First-principles data

- La2Rh3ZnP4 (P-4m2): DFT-r2SCAN average Bader charge of La 1.58 e, average Bader charge of Rh -0.44 e, average Bader charge of Zn 0.50 e, average Bader charge of P -0.59 e
- Na3BiO3 (I-43m): DFT-r2SCAN density of states effective mass for electrons 17 m_0, effective density of states at the conduction band edge at 300 K 1.8e+21 cm⁻³, ΔE to next CB 0.00 eV, effective mass of a hole (m*h) 12 m_0, valence band DOS mass 20 m_0, effective density of states in the valence band at 300 K 2.2e+21 cm⁻³
- CaY3Pt4 (Pm): DFT-r2SCAN shortest Pt–Pt distance 2.83 Å, minimum Y–Pt interatomic distance 2.87 Å, minimum Ca–Pt interatomic distance 2.93 Å
- Au2TeSe (Cm): r2SCAN+rVV10 absorption cross section per particle volume (C_abs/V) for a small sphere immersed in water, 400 to 700 nm 16 μm²/μm³, absorption cross section per particle volume (C_abs/V) for a small sphere immersed in water, 700 to 1350 nm 2.5 μm²/μm³
- ZnMnN (R3m): DFT-r2SCAN average Bader charge of Zn 0.19 e, average Bader charge of Mn 1.12 e, average Bader charge of N -1.30 e
- Pu5Os3 (I4/mcm): DFT-r2SCAN ε″ (interband, 3 eV) 22, ε″ (interband, 5 eV) 11
- NbOBr3 (P-421m): r2SCAN+rVV10 magnitude of CQ(O) 1.03 MHz, position of the highest-frequency peak in the oxygen NQR spectrum 0.304 MHz
- Ca2La5Y (I4/mmm): DFT-r2SCAN mass density 4.69 g/cm3
- CaIrIn2Ga2 (Pmma): DFT-r2SCAN ħω_p (intraband, unscreened) 3.60 eV, minimum principal-axis bare plasma energy ħω_p,min 3.12 eV, lowest volume plasmon energy Ep 13.51 eV, solar absorptance of an opaque sample 46 %, fraction of daylight transmitted by a 10-nm-thick film 14 %, spectral width of the hyperbolic regime 0.00 eV
- MgGaAlGe (Pm): DFT-r2SCAN L* value 90, CIE 1976 a* coordinate -1, b* coordinate in CIELAB colour space -1, C* (CIELAB color) 1
- ZrNbNi6 (P-6m2): DFT-r2SCAN reflectivity (450 nm) 63 %, reflectivity (550 nm) 65 %, reflectivity (633 nm) 62 %, reflectivity (650 nm) 61 %
- BaBiCr2O8 (C2/m): r2SCAN+U magnetic moment at the Cr site 0.42 Bohr magnetons
- Au2PdGa (Fmmm): DFT-r2SCAN mean Bader atomic volume of gold 18.8 Å³, mean Bader atomic volume of palladium 15.8 Å³, mean Bader atomic volume of gallium 11.8 Å³
- Y3Zn3Sn2 (Cmcm): DFT-r2SCAN volume 22.8 A^3/atom
- ZnIn2TeS3 (P2/m): r2SCAN+rVV10 number of 3d electrons per zinc atom in filled states 10, occupied Zn 3d band centre relative to the VBM -6.49 eV, number of 5s electrons per indium atom in filled states 1.0, occupied In 5s band centre relative to the VBM -6.39 eV, number of 5p electrons per indium atom in filled states 1.6, number of 5s electrons per tellurium atom in filled states 1.8
- K2HgBr2Cl2 (Pbam): r2SCAN with spin–orbit coupling spin-orbit splitting energy Δ0 of the valence band 0.12 eV, SOC-induced valence-band spin splitting 0.00 meV, spin-splitting parameter α of the valence band 0.00 eV Å, conduction-band spin splitting 0.00 meV, linear spin-splitting coefficient of the conduction band 0.00 eV Å
- Mg3Pd2Ga2 (R-3m): DFT-r2SCAN reflectivity (450 nm) 55 %, reflectivity (550 nm) 55 %, reflectivity (633 nm) 68 %, reflectivity (650 nm) 70 %
- Hg3SnTe2F6 (P-3m1): r2SCAN+rVV10 E_hull 52 meV per atom, cohesive energy 3.01 eV atom⁻¹, mass density 7.19 g/cm3, formation energy with SOC -1.674 eV atom⁻¹
- RbLiInF5 (C2/c): r2SCAN shifted to the HSE06 gap n∞ 1.41, ε∞ 1.98, refractive index n (λ = 589 nm) 1.41, birefringence Δn at long wavelengths 0.013, 589 nm birefringence 0.014, V-number 88
- P2Te3O11 (P21/c): DFT-r2SCAN conduction-band effective mass along b 1.1 m_0, electron mass 4° off the ab-plane normal 2.5 m_0, me* at 4° from a 9.7 m_0
- Cs3NaNp2S6 (C2/m): r2SCAN+rVV10 electron effective mass along [100] 4.9 m_0
- RaCoO3 (P63/mmc): r2SCAN+U shifted to the HSE06 gap photon energy hν at the 1 per micron onset of direct absorption 3.21 eV, calculated excess of the optical onset over the energy gap 0.52 eV, photon energy hν at the 10 per micron onset of direct absorption 3.29 eV, coefficient of direct absorption for 589 nm light 0.00 per μm, ideal solar cell efficiency η (thickness L = 0.5 μm, direct absorption) 2.7 %
- NH4CuPO4·H2O (P21/c): r2SCAN+rVV10 shifted to the HSE06 gap photon energy hν at the 1 per micron onset of direct absorption 4.34 eV, calculated excess of the optical onset over the energy gap 0.09 eV, photon energy hν at the 10 per micron onset of direct absorption 5.20 eV, coefficient of direct absorption for 589 nm light 0.00 per μm, ideal solar cell efficiency η (thickness L = 0.5 μm, direct absorption) 0.0 %
- K4PaTa3O12 (Im-3m): DFT-r2SCAN energy separation ΔE to the next valence band 0.00 eV
- HfFeSb (F-43m): DFT-r2SCAN real part of the dielectric function at 633 nm 17, ε″(633 nm) 13
- K2PtCl6-type Rb2RuCl6: r2SCAN+rVV10 volume 26.2 A^3/atom
- La2ScAlS6 (P21/c): DFT-r2SCAN energy separation ΔE to the next valence band 0.04 eV
- Ta6Mo5Ga (Immm): DFT-r2SCAN ΔEf -0.20 eV atom⁻¹
- PdInBi (Cmcm): r2SCAN+rVV10 number of 4d electrons per palladium atom in filled states 9.4, EF-referenced center of mass of the occupied Pd 4d partial DOS -3.25 eV, number of 5s electrons per indium atom in filled states 1.1, EF-referenced center of mass of the occupied In 5s partial DOS -6.14 eV, number of 5p electrons per indium atom in filled states 2.0, EF-referenced center of mass of the occupied In 5p partial DOS -3.68 eV
- V4Cr2Ge3C3 (C2/c): DFT-r2SCAN number of 3d electrons per vanadium atom in filled states 3.9, EF-referenced center of mass of the occupied V 3d partial DOS -2.81 eV, number of 3d electrons per chromium atom in filled states 5.1, EF-referenced center of mass of the occupied Cr 3d partial DOS -2.69 eV, number of 4s electrons per germanium atom in filled states 1.4, EF-referenced center of mass of the occupied Ge 4s partial DOS -9.15 eV
- Rb3Ag2CoF9 (C2/m): r2SCAN+U magnetisation μ0M 0.15 T, degree of spin polarisation at the Fermi energy 100 %
- Hf4NbN4 (I4/m): DFT-r2SCAN ΔEf -1.66 eV atom⁻¹